La4Be2Sb5As3 (space group Pmm2) by r²SCAN+rVV10 => magnetic moment 0.0 μ_B/atom
monoclinic NaBiO2 (space group P21/c, monoclinic) by r2SCAN => magnetic moment 0.0 μ_B/atom
tetragonal CuFeBr4 (space group P-42c, tetragonal) by r2SCAN => magnetic moment 0.0 μ_B/atom
trigonal Cs2LiRhCl6 (space group P-3m1, trigonal) by r²SCAN+rVV10 => magnetic moment 0.0 μ_B/atom